Simulation summary

Within r2SCAN+rVV10//rev-vdW-DF2, the reaction AlCpI* → AlI* + (Cp)* on Al/Cu-terminated θ-CuAl2(101) (remark: the same calculation in rev-vdW-DF2 missed its lab check) is found to have an intrinsic activation energy of the surface step, from the adsorbed reactant of 0.37 eV.
Within rev-vdW-DF2//r2SCAN+rVV10, the reaction H* → H(g) (desorption of a radical) at a surface N atom on InN(000-1):H (H on three top atoms in four, 1.30 nm² cell) (remark: not checked against measurements) is found to have a desorption energy of 4.78 eV.
Within r2SCAN, a palladium-on-silicon substitution in RuSi (Pm-3m, #221) is found to have a QTAIM atomic charge q(Pd) of -0.25 e, a Pd magnetic moment of 0 Bohr magnetons, a relaxation volume of 3.4 Å³, a shortest palladium-ruthenium distance of 2.62 Å and a shortest palladium-silicon distance of 2.88 Å.
Interstitial helium in theta-Al2O3 (in the lowest form on its migration path) was studied in HSE06 (remark: not checked against measurements), where its P_min (q = 0), lowest principal value of the elastic dipole tensor Pij (P > 0 for expansion) equals 2.7 eV, its middle principal value of the elastic dipole tensor Pij at q = 0 (positive = expands the crystal) equals 5.1 eV and its elastic dipole tensor, max. principal value (q = 0, > 0 for expansion) equals 7.9 eV.
Within PBE0-D3(BJ)//ωB97X-D3(BJ), the addition reaction VOCl3 + BCl3 → V(BCl2O)Cl4 in the gas phase (remark: not checked against measurements) is found to have a 298 K enthalpy of the transition structure for elementary step 2 of 2 on the singlet PES relative to infinitely separated reactants of 44.4 kJ mol⁻¹.
the aqueous process that converts H2O2 + In(OH)2(OInF2(H2O))(H2O) to InF2(OOH)(H2O) + In(OH)3(H2O) (undissociated molecules at 1 mol/L in pure water, no explicit solvent) was studied in ωB97M-V/SMD//B3LYP-D4 (remark: checked against only a few measurements), where its ΔG at 25 °C equals 53.5 kJ mol⁻¹ and its electronic energy change of the reaction equals 71.7 kJ mol⁻¹.
C_i near the SiO2/4H-SiC(0001) and (000-1) interfaces (structure model 3) (4.9 Å into the amorphous SiO2 from interface 1, the Si face, (0001), of 4H-SiC against SiO2, bonded to 1 O + 1 Si at charge +2, bonded to 1 O + 2 Si at charge -1) was studied in TASK (remark: one site in one model; includes a wider rearrangement of the stack; the defect moves or rebonds away from this site; not converged with the cell's size; its depth differs with its charge; the same calculation in HSE06 missed its lab check), where its defect level (+2/0) above EV of 4H-SiC equals 0.14 eV.
Within PBEsol on r2SCAN geometries, Sc on Si's site in Pd2Si (P-62m) (the lowest of the inequivalent sites) (remark: not checked against measurements) is found to have a solution energy of Sc relative to bulk Sc and bulk Si of 0.07 eV.